r²SCAN run on YIn7 [Fm-3m, No. 225], neutral In on the Y site, calculated in a cell of 32 atoms finished: D(E) averaged from about 0.4 eV below to about 0.4 eV above EF = 0.470 states/eV per atom
GGA-PBEsol run on 2H-YCuO2 [P63/mmc, No. 194], Hg at the Cu position, 1-in-8 replacement finished: substitution energy = 1.8 eV
MS0 run on Pd2Ag5 [C2/m, No. 12], Cu at the Ag position (site 1 of 3), 1-in-20 replacement finished: D(E) averaged from about 0.4 eV below to about 0.4 eV above EF = 0.290 states/eV per atom
EAM (force field) run on PtPdNi2 [R-3m, No. 166] finished: stiffness matrix element C44 = 53.12 GPa, VRH Poisson's ratio = 0.361, aggregate compressional wave velocity VP = 4.416 km/s, shear sound speed (polycrystalline) = 2.060 km/s, elastic Debye temperature θD = 291.8 K
BEEF-vdW run on Co5InAl4 [P4/mmm], (110) surface, 8.0 Å film (remark: doubtful: it includes the strain energy of another functional's geometry) finished: γ_surf = 2.0 J m⁻²
HSE12 run on LaYMg6 [P4/mmm, No. 123] finished: D(E) averaged from about 0.4 eV below to about 0.4 eV above EF = 0.380 states/eV per atom, Voigt–Reuss–Hill shear modulus = 27.97 GPa, VRH-averaged elastic modulus E = 68.10 GPa, stiffness matrix element C11 = 87.01 GPa, stiffness matrix element C12 = 3.12 GPa, stiffness matrix element C13 = 30.70 GPa
r²SCAN run on (100)-oriented InBi3Te4 surface [I4/mmm, No. 139], slab thickness = 12.8 Å finished: γ_surf = 0.2 J m⁻²
r2SCAN+D3(BJ) run on Li2PdBr6 [P-31m, No. 162] finished: cell parameter a = 6.481 Å, length of lattice vector c = 6.260 Å
TM run on rock-salt SnTe [Fm-3m, No. 225], Zr at the Sn position, 1-in-16 replacement (remark: doubtful: the moment doesn't fit the electron count, so bands are partly filled on this k-mesh) finished: computed largest spacing between adjacent energy levels near the Fermi level = 0.294 eV, computed energy separation between the highest filled and lowest empty states = 0.000 eV; vs experiment: undoped SnTe (rock-salt, Fm-3m): band gap 0.3 eV (0 K, direct)
HSE run on Ni5SnSe2 [I4/mmm, No. 139], isolated sheet, 1L finished: computed electronic band gap = 0.0 eV
GFN1-xTB (tight binding) run on TiSi3C4 [Amm2, No. 38] finished: computed largest spacing between adjacent energy levels near the Fermi level = 0.964 eV, computed energy separation between the highest filled and lowest empty states = 0.964 eV
PBEsol+DMFT run on CrHfCN [P3m1, No. 156] finished: largest screened d-shell local moment in the paramagnetic phase = 2.590 Bohr magnetons, maximum equal-time d-shell moment = 2.955 Bohr magnetons
LDA run on Ga6AlSb7 [Cm, No. 8], neutral Sb on the Ga site (site 4 of 6), 42-atom supercell, referenced to the pure elements (remark: doubtful: it includes the strain energy of another functional's geometry) finished: formation energy = 1.6 eV
mTASK run on ordered inverse spinel Mg2TiO4, Ga at the Mg position (6-fold site), 1-in-8 replacement finished: net spin magnetisation per cell = 1 Bohr magnetons, largest atomic spin magnetic moment = 0.347 Bohr magnetons
LDA run on (100)-oriented CdHg2Zn2Se5 surface [Imm2, No. 44], slab thickness = 8.3 Å (remark: doubtful: it includes the strain energy of another functional's geometry) finished: γ_surf = 0.4 J m⁻²
GGA-PBEsol run on C14 TiCr2 [P63/mmc] finished: formation energy per atom = -0.1 eV atom⁻¹